Computed values

When cubic Cs2KLuCl6 (space group Fm-3m) is calculated with r²SCAN0, the calculated band gap is 7.69 eV. We ran r2SCAN on cubic Ba4Po3Te (space group Pm-3m) and found that its enthalpy of formation is -1.94 eV atom⁻¹. When tetragonal YZn2Ge (space group P4/mmm) ((001) biaxial strain, ε = +2.4%) is calculated with r2SCAN, the unit-cell parameter a is 4.220 Å, the lattice parameter c is 4.329 Å, the density is 6.297 g/cm³, the mean nearest-neighbour (NN) spacing is 2.984 Å, the distance from germanium to the closest atom in its first coordination shell is 2.984 Å and the maximum first-shell bond length around germanium is 3.023 Å. We ran PET-OMAD-S (machine-learned potential) on NbVInC (space group P-3m1) (remark: without LO-TO splitting) and found that its maximum zone-center phonon frequency (no LO-TO splitting) is 692 cm-1. When MgTaAu2 (space group Pmmm) is calculated with MS-B86bl, the enthalpy of formation is -0.34 eV atom⁻¹. When trigonal LuSnSbO6 (space group P312) is calculated with HISS, the calculated band gap is 5.79 eV. We ran MACE-MPA-0 (machine-learned potential) on NiPdSn (space group I4/mmm) and found that its volume is 16.4 Å3/atom. We ran rVV10 on body-centered cubic SF6 (remark: without LO-TO splitting) and found that its maximum zone-center phonon frequency (no LO-TO splitting) is 798 cm-1. When tetragonal La2Lu4CuAg (space group I4mm) is calculated with r²SCAN+SOC, the volume is 27.5 Å3/atom. We ran PBEsol on tetragonal Cu5SnSi (space group P4/mmm) and found that its elastic stiffness coefficient c33 is 196.1 GPa, its elastic stiffness coefficient c44 is 58.45 GPa, its Poisson's ratio from the Hill-averaged bulk and shear moduli is 0.342, its isotropic aggregate VP is 4.943 km/s, its aggregate shear-wave velocity VS is 2.423 km/s and its elastic-constant Debye temperature TD is 338.8 K. When orthorhombic CdZn4S4Se (space group Imm2) is calculated with HSE06, the calculated band gap is 2.66 eV. When trigonal MgMoTeO6 (space group P312) (cell parameters taken from MgMnTeO6) is calculated with r2SCAN (remark: without LO-TO splitting), the maximum zone-center phonon frequency (no LO-TO splitting) is 768 cm-1.